Simulation summary

According to r2SCAN on r2SCAN+rVV10 geometries, an F atom (in F4W; bonded to W, and to Zr of the surface; F-W 1.99 Å, F-surface Zr 2.26 Å) of the adsorbed product of the step WF5* → WF4* + F* (earlier: WF6 dissociates at its bond to F) on bare monoclinic ZrO2(-111) (coverage 0.75 per nm²) (remark: the product may have lower forms) has a Bader charge of F (ground state) of -0.72 e, a Bader charge of F (with the core hole, counting its charge) of 0.00 e and an adsorbate's gain of Bader electrons with the core hole (which overstates the charge transfer) of 0.29.

At the DFT (r2SCAN) level, a single F atom inserted into amorphous W36Si14N50 (in one cell, at the most stable site, with nearby atoms W 2.10, W 2.17, N 2.45 Å away) (remark: a learned potential made the glass) shows a Bader charge of F of -0.73 e, a rough partial volume of F of 4.0 Å³, a change in the cell's magnetic moment on adding F of 0.08 μB and a largest displacement of a host atom (one of N) of 0.25 Å.

According to DFT (r2SCAN), one F atom captured by the N monovacancy in niobium subnitride (P-31m) (the lowest of the inequivalent N sites, F next to 6 Nb) has a Bader charge of F of -0.89 e and a Bader volume of F of 8.5 Å³.

According to r2SCAN on r2SCAN+rVV10 geometries, a surface F atom (bonded to Si, and to Zr of the adsorbate; 0.1 Å above the adsorbate-free surface's top heavy atom) beside intact adsorbed Zr(NMe2)4 on Si(100)-(2×1), with one F on each dimer atom (coverage 0.85 per nm²) (remark: at best metastable, as a reacted form is lower) has a Bader charge of F (ground state) of -0.86 e and a Bader charge of F (with the core hole, counting its charge) of -0.09 e.

At the r2SCAN on r2SCAN+rVV10 geometries level, an F atom (bonded to 2 Hf of the surface) of reacted SiF4 (split into F3Si (on Hf and O) and F (on Hf)) on bare monoclinic HfO2(001) (coverage 0.95 per nm²) (remark: the surface is metastable, as it has a lower form; other products may be lower) shows a Bader charge of F (ground state) of -0.75 e, a Bader charge of F (with the core hole, counting its charge) of -0.01 e and an adsorbate's gain of Bader electrons with the core hole (which overstates the charge transfer) of 0.24.

According to r2SCAN on r2SCAN+rVV10 geometries, an F atom (bonded to Hf; one of 2 alike) of intact adsorbed HfF4 on amorphous Si2N2O slab with 1.7 NH2/nm², 3.4 OH/nm² and 3.4 NH/nm² on its surface (coverage 0.85 per nm²) (remark: one small patch, and a learned potential made the glass; the surface is metastable, as it has a lower form) has a Bader charge of F (ground state) of -0.69 e, a Bader charge of F (with the core hole, counting its charge) of 0.05 e and an adsorbate's gain of Bader electrons with the core hole (which overstates the charge transfer) of 0.13.

At the r2SCAN on r2SCAN+rVV10 geometries level, an F atom (in F3Si; bonded to Si, and to Ga of the surface) of reacted SiF4 (split into F3Si (on Ga and O) and F (on Ga)) on bare (010)-oriented β-Ga2O3 surface (coverage 0.73 per nm²) (remark: the surface is metastable, as it has a lower form; other products may be lower) shows a Bader charge of F (ground state) of -0.84 e, a Bader charge of F (with the core hole, counting its charge) of -0.05 e and an adsorbate's gain of Bader electrons with the core hole (which overstates the charge transfer) of 0.16.

According to DFT (r2SCAN), F in an interstitial position (F_i) in moly disilicide (I4/mmm) (most stable site, F next to 1 Si and 1 Mo) has a Bader charge of F of -0.97 e and a Bader volume of F of 8.3 Å³.